{"compound": "Cd6Zn2S2AsSe5", "space_group": "Pm", "system": "close pair", "method": "DFT-r2SCAN", "shortest distance between the two As atoms [Å]": 4.119}
{"compound": "Ta9As2Te16", "space_group": "P1", "system": "two widely spaced dopants", "method": "r2SCAN+D3(BJ)", "shortest distance between the two As atoms [Å]": 4.652}
{"compound": "Ge2Si13As", "space_group": "P1", "system": "dopants close together", "method": "DFT-r2SCAN", "shortest distance between the two As atoms [Å]": 2.822}
{"compound": "Be13AsTe12", "space_group": "P-1", "system": "pair arrangement: intermediate", "method": "r2SCAN+D3(BJ)", "shortest distance between the two As atoms [Å]": 5.564}